First-principles data

Calculations on the (100) facet of B3N2As [C2/m] (16.2 Å thick) with DFT-LDA yield a work function of 5.01 eV.